{"compound": "Cu2HgPbS2Se2", "space_group": "Fmm2", "system": "on the lattice of Cu2HgGeS2Se2", "method": "v2-sregTM", "average DOS within approximately ±0.2 eV of the Fermi level [states/eV per atom]": 0.146}
{"compound": "NbSe4Sn", "space_group": "C2/m", "method": "r2SCAN+rVV10", "average DOS within approximately ±0.2 eV of the Fermi level [states/eV per atom]": 0.406}
{"compound": "As2CsMg3NZn", "space_group": "Pmm2", "method": "PBEsol", "average DOS within approximately ±0.2 eV of the Fermi level [states/eV per atom]": 0.080}
{"compound": "InPd3", "space_group": "Pm-3m", "system": "+2.4% biaxial strain in the (110) plane", "method": "HSE06", "average DOS within approximately ±0.2 eV of the Fermi level [states/eV per atom]": 0.416, "⟨vF⟩ [10⁵ m/s]": 6.432}
{"compound": "cubic perovskite BaNbO3", "method": "SCAN", "average DOS within approximately ±0.2 eV of the Fermi level [states/eV per atom]": 0.258}
{"compound": "CaLaRu4Ge4", "space_group": "P4/mmm", "method": "rev-vdW-DF2", "average DOS within approximately ±0.2 eV of the Fermi level [states/eV per atom]": 0.515}
{"compound": "ScAuGa", "space_group": "P-6m2", "method": "HSE06", "average DOS within approximately ±0.2 eV of the Fermi level [states/eV per atom]": 0.303, "⟨vF⟩ [10⁵ m/s]": 8.102}
{"compound": "Cd2OSe", "space_group": "P4/nmm", "method": "LDA", "average DOS within approximately ±0.2 eV of the Fermi level [states/eV per atom]": 0.204}
{"compound": "InLa3Mg2", "space_group": "Cmmm", "method": "PBEsol", "average DOS within approximately ±0.2 eV of the Fermi level [states/eV per atom]": 1.052}
{"compound": "SbSe2Sn", "space_group": "P21/m", "system": "-1% biaxial strain in the (001) plane", "method": "PBEsol", "average DOS within approximately ±0.2 eV of the Fermi level [states/eV per atom]": 0.193, "ΔE vs. the undeformed cell [meV/atom]": 0.775, "average in-plane stress (σxx + σyy)/2 (tensile > 0) [GPa]": -0.394}
{"compound": "Mn3Pt2Pd5", "space_group": "P4/mmm", "method": "r²SCAN", "average DOS within approximately ±0.2 eV of the Fermi level [states/eV per atom]": 0.490, "electron spin polarization in an energy window around EF [%]": -8.14, "largest on-site spin moment [Bohr magnetons]": 4.138}
{"compound": "AuSn2Sr", "space_group": "Cmcm", "system": "+2% uniaxial strain along [100]", "method": "vdW-DF-cx", "average DOS within approximately ±0.2 eV of the Fermi level [states/eV per atom]": 0.345}
{"compound": "SbGaH6", "space_group": "Fm-3m", "method": "r²SCAN", "average DOS within approximately ±0.2 eV of the Fermi level [states/eV per atom]": 0.109}
{"compound": "Ge2Pt2Si", "space_group": "R3m", "method": "r²SCAN", "average DOS within approximately ±0.2 eV of the Fermi level [states/eV per atom]": 0.376}
{"compound": "ordered La3In0.5Ga0.5", "space_group": "P-6m2", "method": "BLYP", "average DOS within approximately ±0.2 eV of the Fermi level [states/eV per atom]": 1.269}
{"compound": "NbSnS2Se2", "space_group": "P-3m1", "system": "+0.5% biaxial strain in the (0001) plane", "method": "r²SCAN", "average DOS within approximately ±0.2 eV of the Fermi level [states/eV per atom]": 0.364}